First-principles data

With DFT (r2SCAN), we obtain for N substituting for O adjacent to Mg substituting for Sc in C-type Sc₂O₃ (ground-state structure at each charge state q) (remark: not checked against measurements) an ε(3+/2+) − Ev of 0.36 eV, a pressure dependence of the (+3/+2) level above EV, d(ET − EV)/dP of -17 meV/GPa and a rate of change with pressure of EC − ET for the (+3/+2) level of 26 meV/GPa. Calculations on the F interstitial adjacent to Cl substituting for O in m-ZrO₂ (ground-state structure at each charge state q) with DFT (r2SCAN) (remark: not checked against measurements) yield an ε(2+/0) − Ev of 0.68 eV, a pressure dependence of the (+2/0) level above EV, d(ET − EV)/dP of -35 meV/GPa and a rate of change with pressure of EC − ET for the (+2/0) level of 36 meV/GPa. Calculations on a vacant In site adjacent to Zn substituting for In in bixbyite In₂O₃ (Ia3̄) (In sites with 6 O ligands, mean bond length 2.18 Å, and 6 O ligands, mean bond length 2.19 Å, net spin moment 2 μB when the charge is 0 and 1 μB when it is -1) with DFT (r2SCAN) (remark: this method missed its lab check) yield an ε(0/−) − Ev of 0.95 eV and an Ec − ε(0/−) of 0.72 eV. Calculations on a vacant As site adjacent to Zn substituting for Ga in cubic GaAs (ground-state structure at each charge state q) with DFT (r2SCAN) yield an ε(2+/0) − Ev of 0.05 eV, a pressure dependence of the (+2/0) level above EV, d(ET − EV)/dP of -94 meV/GPa and a rate of change with pressure of EC − ET for the (+2/0) level of 205 meV/GPa. With hybrid DFT (HSE06), we obtain for the Fe interstitial in C-type Dy₂O₃ (remark: a lower state may be missing; less sure for a partly filled d or f shell; a charge may not be stable; the host's gap may be too narrow; this method missed its lab check) an ε(0/−) − Ev of 5.36 eV and an Ec − ε(0/−) of 0.11 eV. Calculations on Cr substituting for La in hexagonal La₂O₃ (spin-polarized, total moment 1 μB at charge state +2 and 2 μB at charge state +1) with DD-r²SCAN yield an ε(2+/+) − Ev of 1.52 eV and an Ec − ε(2+/+) of 4.52 eV. With DD-r²SCAN, we obtain for P substituting for Si adjacent to P substituting for Si in zircon-type HfSiO₄ (ground-state structure at each charge state q) (remark: the pair may not be bound; not checked against measurements) an ε(2+/0) − Ev of 6.41 eV, a pressure dependence of the (+2/0) level above EV, d(ET − EV)/dP of 17 meV/GPa and a rate of change with pressure of EC − ET for the (+2/0) level of 7 meV/GPa. Calculations on manganese on the boron site in freestanding monolayer h-BN with rev-vdW-DF2 (remark: such values missed their lab check) yield an ε(+/0) − Ev of 0.60 eV, a (+1/0) charge transition level relative to the vacuum level of -5.38 eV, an ε(0/−) − Ev of 3.12 eV and a (0/-1) charge transition level relative to the vacuum level of -2.86 eV. Calculations on F on O's site next to Sn on Si's site in α-quartz SiO2 (P3221) (net spin 1 μB at charge 0 and 0 μB at charge -1, in a metastable form at charge 0) with DD-r²SCAN (remark: it has rearranged away from the named sites) yield an ε(0/−) − Ev of 6.04 eV and an Ec − ε(0/−) of 4.54 eV. Calculations on the F interstitial adjacent to Be substituting for Si in 4H-SiC (ground-state structure at each charge state q) with hybrid DFT (HSE06) (remark: not checked against measurements) yield an ε(0/−) − Ev of 1.06 eV, a pressure dependence of the (0/-1) level above EV, d(ET − EV)/dP of -5 meV/GPa and a rate of change with pressure of EC − ET for the (0/-1) level of 7 meV/GPa. With dielectric-dependent range-separated hybrid r²SCAN, we obtain for B interstitial within a freestanding 1T-SnS₂ monolayer (remark: the defect holds the carrier little better than the perfect sheet does; a charge is only barely stable; such values missed their lab check) an ε(2+/+) − Ev of 0.67 eV, an Ec − ε(2+/+) of 2.92 eV and a (+2/+1) charge transition level relative to the vacuum level of -7.36 eV. Calculations on Te on a lattice site adjacent to Pt on a lattice site in Si-I (ground-state structure at each charge state q) with DD-r²SCAN (remark: the spin is unsure) yield an ε(+/0) − Ev of 0.63 eV, a pressure dependence of the (+1/0) level above EV, d(ET − EV)/dP of -2 meV/GPa and a rate of change with pressure of EC − ET for the (+1/0) level of -15 meV/GPa. With HISS, we obtain for a vacant O site adjacent to Cu substituting for Zn in B4 ZnO (spin-polarized, total moment 1 μB at charge state +2 and 0 μB at charge state +1) (remark: this method missed its lab check) an ε(2+/+) − Ev of 2.07 eV and an Ec − ε(2+/+) of 1.39 eV. Calculations on an isolated Ti atom dissolved interstitially in an amorphous Si-rich SiN:H dielectric (H atomic fraction 13%) (ensemble mean over amorphous models, lowest-energy site in each) with HSE06 on r²SCAN geometries (remark: not checked against measurements; the glass is a bond-switching model; the guest binds to a flaw of the glass in some cells; charge or spin leaves the guest in some cells; an electronic state is unsure; inside a band) yield an ε(4+/3+) − Ev of -0.94 eV. With G0W0@r²SCAN + r²SCAN relaxation energies, we obtain for Cr substituting for Al in yttrium aluminum garnet (Y₃Al₅O₁₂) (lattice site of multiplicity 16 and Wyckoff letter a, bonded to 6 O, bond lengths averaging 1.92 Å) (remark: less sure for a partly filled d or f shell; a charge may not be stable; an unsure finite-size correction; the carriers may be the host's own; the host's gap may be too narrow; a doubtful quasiparticle; not converged with the cell's size; not checked against measurements) an ε(3+/2+) − Ev of 0.30 eV. With DFT (r2SCAN), we obtain for an interstitial metal impurity, Ni, in hydrogenated amorphous Si with 10 at.% H (ensemble mean over amorphous models, lowest-energy site in each) (remark: not checked against measurements; a learned potential made the glass) an ε(0/−) − Ev of 1.11 eV.